r2SCAN gives Zr3CP (space group Cmcm) a net magnetic moment of 0.00 μB/atom.
r2SCAN predicts that Mg3NF3 (space group Pm-3m) has a density of 3.21 g/cm³, an energy above competing phases of -15 meV/atom and a cohesive energy of 4.61 eV/atom. Experiment gives it a density of 3.18 g/cm³ (cubic, X-ray density, powder X-ray diffraction).
r2SCAN+U+rVV10 predicts that V7MnCu8O32 (space group Cm) has a shear modulus of 38 GPa and a Young's modulus of 101 GPa.
r2SCAN predicts that interstitial C in ZrTa2Pd9 (space group I4/mmm) has a binding energy of one added C atom of -0.99 eV, a volume that one added C atom takes up of 8.3 Å³ and a change of the cell's net moment with one C atom added of 0.00 μB.
r2SCAN, for its lowest face gives Ni7B3 (space group P6_3mc) a surface energy of 2.38 J/m² and a work function of 5.09 eV.
r2SCAN predicts that Zn12Th (space group I4/mmm) has a shear modulus of 61 GPa and a Young's modulus of 152 GPa.
r2SCAN gives Dy4GeSe3 (space group I4/mmm) an elongation of the equilibrium shape of 1.05, a flatness of the equilibrium shape of 1, a mean surface energy of the equilibrium shape of 0.69 J/m², a formation energy of a 5 nm particle of -1.736 eV per atom, a sphericity of the equilibrium shape of 0.81 and a share of the equilibrium shape on {001} of 32 %.
r2SCAN predicts that Al2K2Sb2O7 (space group P-3m1) has a shear modulus of 27 GPa and a Young's modulus of 69 GPa.